Simulation summary

monoclinic Fe7NiRh2Ta2 [Pm], widely separated impurity pair / r²SCAN / D(E) averaged from about 0.4 eV below to about 0.4 eV above E_F: 0.789 states/eV per atom / spin polarisation near the Fermi level: -43.59 % / net μ_spin per cell: 35.48 Bohr magnetons / maximum local spin moment: 2.677 Bohr magnetons
tetragonal Ge4Ir4LaSr [P4/mmm], neutral vacant germanium site (site 1 of 2), calculated in a cell of 30 atoms / r2SCAN+SOC / D(E) averaged from about 0.4 eV below to about 0.4 eV above E_F: 0.382 states/eV per atom
cubic CaGeLi2 [Fm-3m], (110) facet, 11.6 Å slab / LDA / computed band gap E_g: 0.00 eV
wurtzite CdS [P63mc], Zr substituting for Cd, 1 in 18 / r2SCAN+D3(BJ) (remark: doubtful: the moment doesn't fit the electron count, so bands are partly filled on this k-mesh) / net μ_spin per cell: 1.75 Bohr magnetons / maximum local spin moment: 0.896 Bohr magnetons
monoclinic AlGaS2Se [Cm], lead at the aluminum position, sublattice concentration 1/6 / r2SCAN+rVV10 (remark: doubtful: it includes the strain energy of another functional's geometry) / ΔE_sub: 2.93 eV
rhombohedral AlGa3N2P2 [R3m], (11-20) facet, 7.0 Å slab / PBEsol / specific surface energy: 0.58 J/m2
tetragonal Ga2SbY [P4/mmm], neutral vacant yttrium site, calculated in a cell of 32 atoms / r2SCAN+D3(BJ)+SOC / D(E) averaged from about 0.4 eV below to about 0.4 eV above E_F: 0.429 states/eV per atom
CaPd4Sn2 [I4/mcm], (101) surface, 14.5 Å film / HSE06 / D(E) averaged from about 0.2 eV below to about 0.2 eV above E_F: 0.293 states/eV per atom
hexagonal Cu3La2Si [P6_3/mmc] / vdW-DF3-opt1 / D(E) averaged from about 0.4 eV below to about 0.4 eV above E_F: 0.461 states/eV per atom
La2PtCuGe4 [Amm2], (010) surface, 6.5 Å film / r²SCAN / D(E) averaged from about 0.2 eV below to about 0.2 eV above E_F: 0.589 states/eV per atom
tetragonal Ru3Ta5 [P4/mmm], hafnium at the tantalum position (site 3 of 3), sublattice concentration 1/20 / r²SCAN / ΔE_sub: -0.59 eV
hexagonal CaNiSi2 [P6_3/mmc] / r2SCAN+rVV10 / enthalpy of formation: -0.61 eV/atom